crystal, system, theory, remark, result
"(Be, Ti)-codoped w-AlN with Be on 8.33% and Ti on 8.33% of cation sites", "fully relaxed, one Al40Be4Ti4N48 SQS, uniform switching through the layered hexagonal (P6_3/mmc) structure", r²SCAN, not checked against measurements, "switching barrier 169.1 meV per formula unit; energy of the reversed state relative to the start, with the dopants left in place -2.0 meV per formula unit; spontaneous polarization (half the charge switched along c) 131.6 μC/cm²"
P_Ni at the coincidence interface of Pnma NiSi(010) and WC-type TaN(0001) terminated by Ta, "one impurity atom per 1.42 nm², near-coincidence match of 5:19 surface cells, in-plane rotation 7.4°, misfit accommodated by straining TaN 3.5% and -3%", RPBE, "the same calculation in r2SCAN missed its lab check; an idealized interface, with no sites tried inside the TaN; the conductor would break within itself first", Rice-Wang change in the work of separation per solute atom (negative if embrittling) (solute on the NiSi fracture surface) -1.37 eV
Re/Co(0001) (single adatom), adsorbed without reacting with the surface, RPBE, the same calculation in r2SCAN+rVV10 missed its lab check, binding energy against the free atom (positive if bound) 3.84 eV
third transition state in the aqueous cleavage of the Si-Si bond of SiH2(OH)-SiH3 (a cluster model of silicon) by OH⁻ with N(CH3)4⁺, "3 further explicit waters, etchant at 1 mol/L, its parts already together, associative path; at this point: H transfer", ωB97M-V/SMD//B3LYP-D4, -, intrinsic atomic orbital charge on the central Si 1.34 e; intrinsic atomic orbital charge on the leaving Si -0.06 e
amorphous gallium-zinc oxide (1:5 Ga:Zn), "O atom (bonded to 4 Zn; 2.54 Å from the defect) at interstitial H (charge +1; as a hydroxyl; nearest metals Zn at 2.4 Å, Zn at 2.4 Å, Zn at 2.5 Å, Zn at 2.5 Å and Zn at 2.7 Å)", LAK on r2SCAN geometries, such values missed their lab check; a learned potential made the glass, quadrupole coupling C_Q of ¹⁷O -2.05 MHz
MgO, "Pb_{Mg} center, total magnetic moment 0 μB for q = +2 and 1 μB for q = +1", DD-r2SCAN, such values missed their lab check, emission width at 0 K (electron capture at charge +2) 0.89 eV; emission width at 0 K (hole capture at charge +1) 0.80 eV
the reaction HCOOH* → CHOH* + O* on Mo(321) precovered with 2.4 (Cp) per nm², 1.67 nm² cell, harmonic transition-state theory on optB88-vdW//rev-vdW-DF2, the same calculation in rev-vdW-DF2 missed its lab check on clean surfaces' barriers; the layer has a lower arrangement that the search missed, "log10 of the forward rate constant in s⁻¹ (200 °C) 10.9; log10 of the forward rate constant in s⁻¹ (300 °C) 11.3; log10 of the forward rate constant in s⁻¹ (400 °C) 11.6; log10 of the backward rate constant in s⁻¹ (300 °C, per site at unit coverages) 0.8"
"amorphous multicomponent oxide with In, Ga and Zn cations in a mole ratio of 3:1:2", "Zn atom (bonded to 5 O; 2.99 Å from the defect) at an O vacancy with one H 3.6 Å away (charge -1; as H on metal; the missing O was bonded to 3 In and 1 Ga; the metals nearest to the vacant site are Zn at 1.5 Å, Ga at 1.6 Å, In at 2.5 Å, Zn at 2.8 Å and Zn at 3.5 Å)", r²SCAN, "such values missed their lab check; a learned potential made the glass; it may ionize in a larger cell; metals trap two of the electrons, and in HSE06 such forms are almost never as stable as charge +1", quadrupole coupling C_Q of ⁶⁷Zn -17.5 MHz; field-gradient asymmetry η 0.58
3C-SiC, "Au_{Si} center, most stable geometry for each charge state", HSE, the spin is unsure; not checked against measurements, relaxation volume (charge 0) 8.6 Å³; slope of the formation energy with tensile biaxial strain in the (001) plane (charge 0) -165 meV/%; slope of the formation energy with tensile strain under uniaxial stress along [110] (charge 0) -87 meV/%
the gas-phase dissociation MnCp(CO)(NH3) → Mn(CO)(NH3) + Cp, -, B2GP-PLYP-D3(BJ)//ωB97X-D3(BJ), not checked against measurements; a ground state's spin is unsure; spin-contaminated, bond dissociation energy at 0 K 3.34 eV
α-cristobalite SiO2 (101) with a trimethylsiloxy grafting density of 2.4 nm⁻² and a surface OH density of 2.4 nm⁻², "C atom (in a molecule with no bond to the surface; bonded to 3 H and C; one of 4 alike) of intact adsorbed Zr(NEtMe)4, adsorption density 0.61 nm⁻²", HSE06 ΔSCF on r2SCAN+rVV10 geometries, "its lab check passed, but had no case like this; one of several forms of this termination", "core-level C 1s binding energy (from the vacuum level of the adsorbate-free surface, calibrated to one measured line) 289.49 eV"
reaction Si2H6* → 2 SiH3* on Si-terminated tetragonal MoSi2(112) precovered with 1.8 C6H6 per nm², surface cell area 1.65 nm², harmonic transition-state theory on optB88-vdW//rev-vdW-DF2, the same calculation in rev-vdW-DF2 missed its lab check on clean surfaces' barriers; an adsorbed state may be short-lived, "log10 of the backward rate constant in s⁻¹ (300 °C, per site at unit coverages) -3.4"